Within r2SCAN+rVV10, O-deficient, Er-doped monoclinic HfO₂ (P21/c), 6.25% of cation sites holding Er and 1.56% of O sites empty for charge neutrality (lattice-matched to the polar phase's (001) plane under +2% biaxial strain, own minimum-energy orientation, cation disorder from a single Hf₃₀Er₂O₆₃ SQS) is found to have an effective coordination number of erbium of 6.8, a mean bond length around Er of 2.256 Å, an effective coordination number of hafnium of 6.6, a mean bond length around Hf of 2.121 Å, an effective coordination number of oxygen of 3.4 and a mean bond length around O of 2.128 Å.
Within r2SCAN+rVV10, P42/nmc tetragonal ZrO₂, Er on 6.25% of cation sites, compensating O vacancies on 1.56% of O sites (lattice-matched to the polar phase's (111) plane under 0% biaxial strain, own minimum-energy orientation, cation disorder from a single Zr₃₀Er₂O₆₃ SQS) is found to have an effective coordination number of erbium of 7.7, a mean bond length around Er of 2.309 Å, an effective coordination number of zirconium of 6.7, a mean bond length around Zr of 2.156 Å, an effective coordination number of oxygen of 3.4 and a mean bond length around O of 2.164 Å.